First-principles data

| Formula | Space group | measured | Functional | Computed band-gap energy [eV] |
|---|---|---|---|---|
| PtSiS | R3 | - | DFT-HSE06 | 2.1 |
| lead magnesium oxide PbMg2O4 | Imma | - | DFT-HSE06 | 2.5 |
| Mg2SnAs2Se | I-4m2 | - | DFT-HSE06 | 1.2 |
| (SF3)(BF4) | Pnma | - | DFT-HSE06 | 7.6 |
| bismuth indium sulfide BiInS | C2/m | - | DFT-HSE06 | 1.0 |
| intermetallic NiCu5Be2 | P4/mmm | - | DFT-r2SCAN | 0.0 |
| strontium magnesium aluminum nitride SrMg2Al2N4 | P4/m | - | G0W0 with spin-orbit coupling | 4.3 |
| CuSbTe2 | Pnma | - | HSE06+D3 | 0.8 |
| Be3TeO6 | R-3 | - | DD-r2SCANH with spin-orbit coupling | 5.9 |
| Fe4Co3IrAl5Si3 | R3m | - | DFT-PBEsol | 0.0 |
| Te4O9 | P-3 | - | HSE06+D3 | 3.8 |
| scandium indium oxide Sc2In8O11 | I4/m | - | DFT-HSE06 | 2.5 |
| lithium thallium iron fluoride LiTl2FeF6 | Fm-3m | - | DFT-HSE06 | 3.5 |
| thallium gallium aluminum telluride Tl2Ga3Al3Te10 | R32 | - | DFT-r2SCAN | 1.1 |
| AuSbS2 | C2/c | - | DFT-r2SCAN | 1.5 |
| gallium aluminum nitride Ga3AlN4 | Pmn21 | Al0.25Ga0.75N (alloy, amorphous): optical gap = 4.1 eV (film, from transmission cutoff near 300 nm, UV-visible transmission) | G0W0 with spin-orbit coupling | 4.2 |